Calculated properties

[RPBE] Na6BiSbO8 (P2), -4.5% biaxial strain in the (100) plane: theoretical smallest direct gap = 1.455 eV
[PBE+D3(BJ)] 1T-tin diselenide (P-3m1, No. 164), +6.75% [11-20]/[1-100] shear strain (remark: doubtful: the gap is so narrow that the bands may be crossed or inverted): theoretical smallest direct gap = 0.827 eV; vs experiment: unstrained SnSe2 (CdI2 type, P-3m1): smallest direct gap = 1.62 eV (single crystal, 300 K, forbidden direct transitions, optical absorption edge)
[r2SCAN+D3(BJ)] K2Hg3Ge2Se8 (C2, No. 5), keeping the K2Hg3Ge2S8 lattice: theoretical smallest direct gap = 1.332 eV
[r2SCANh] Hf2ZrTiO8 (Amm2): theoretical smallest direct gap = 4.100 eV
[HSE06@PBE] W2Mo2S5Se3, ultrathin sheet, +3.6% in-plane uniaxial strain perpendicular to the shortest lattice vector, other dimensions fixed: theoretical smallest direct gap = 1.891 eV
[DFT-PBE] ZrTiGe4O12 (C2, No. 5), +3.6% [001]/[010] shear strain: theoretical smallest direct gap = 3.260 eV
[TASK] Ga2AlAs3 (P3m1): theoretical smallest direct gap = 1.543 eV
[HSE06@PBE] ordered ZnS0.75Se0.25 (P3m1, No. 156), at 1.5 gigapascals: theoretical smallest direct gap = 2.820 eV